| Compound | Space group | Case | Functional | Remark | Result |
|---|---|---|---|---|---|
| TiHfN | Pm, No. 6 | - | DFT-PBEsol | - | formation enthalpy -1.4 eV per atom |
| VNbO4 | Imm2 | - | LAK | - | net magnetic moment μ 0.3 μB/atom |
| GaInNSb | R3m, No. 160 | +1.6% isotropic strain within the (10-10) plane | DFT-PBE | - | mean atomic volume 23 A^3/atom |
| CuPbK2Cl6 | Fm-3m, No. 225 | pressure: 0.5 GPa | DFT-r2SCAN | - | unit cell dimension a 10.28 Å; volumetric mass density 3.439 g/cc; mean NN distance 2.687 Å; minimum distance from Cu to its nearest neighbors 2.410 Å; longest Cu–neighbour distance in the first coordination sphere 2.410 Å; change in cell volume -1.416 % |
| Fe5CuSe6 | P-3m1, No. 164 | - | RPBE | - | net magnetic moment μ 0.4 μB/atom |
| w-BN | - | - | DFT (LDA) | - | CBM effective mass 0.41 m_0 |
| Lu3Ru2 | P63/m | - | DFT-r2SCAN | - | mean atomic volume 22 A^3/atom |
| MoHfO5 | Pmn21, No. 31 | pressure: 2 GPa | DFT-PBEsol | doubtful | harmonic average of the effective mass of holes over crystal directions 3.511 m_0 |